| crystal | symmetry | theory | remark | result |
|---|---|---|---|---|
| Ba₃SrAu₄ | Im-3m | DFT (r2SCAN) | - | nearest neighbours (Ba–Au) 3.42 Å; nearest neighbours (Sr–Au) 3.42 Å |
| Hf2NiRh | P21/m | DFT (r2SCAN) | - | colour CIELAB (L*) 79; colour CIELAB (a*) 0.00; colour CIELAB (b*) 6; colour CIELAB (C*) 6 |
| K₂MoO₃(C₂O₄)·H₂O | P2₁/c | r2SCAN+U+rVV10 | - | mean Bader charge (K) 0.89 e; mean Bader charge (Mo) 2.84 e; mean Bader charge (H) 0.61 e; mean Bader charge (C) 1.74 e; mean Bader charge (O) -1.16 e |
| ZnSnSbP | Cc | r2SCAN+rVV10 | - | field gradient Vzz (Zn) -3.08 ×10²¹ V/m²; field gradient's asymmetry (Zn) 0.65; quadrupole coupling size (Zn) 9.10 MHz; highest NQR line (Zn) 2.55 MHz; field gradient Vzz (Sn) -1.83 ×10²¹ V/m²; field gradient's asymmetry (Sn) 0.66 |
| NbVCo2Sn2 | Pm | DFT (r2SCAN) | - | energy above hull 17 meV/atom; cohesive energy 4.70 eV/atom; density 8.28 g/cm³; formation energy with spin-orbit coupling -0.185 eV/atom |
| ScZrRuRh | P4mm | DFT (r2SCAN) | - | interband ε2 (0.5 eV) 70; interband ε2 (0.75 eV) 48; interband ε2 (1 eV) 41; interband ε2 (1.25 eV) 35; interband ε2 (1.5 eV) 27; interband ε2 (2 eV) 16 |
| LaZn3Al | Cmme | DFT (r2SCAN) | - | states at the Fermi level per eV per atom of its element (La 5d) 1.27; states at the Fermi level per eV per atom of its element (La 4f) 0.078; states at the Fermi level per eV per atom of its element (Zn 3d) 0.014; states at the Fermi level per eV per atom of its element (Al 3p) 0.30 |
| Ni₅AuAl₆ | Cmmm | DFT (r2SCAN) | metallic, and in good metals electrons carry most of the heat | bulk over shear modulus 2.51; longitudinal sound speed 5.99 km/s; transverse sound speed 3.06 km/s; mean sound speed 3.43 km/s; Debye temperature 440 K; minimum lattice thermal conductivity 1.3 W/(m K) |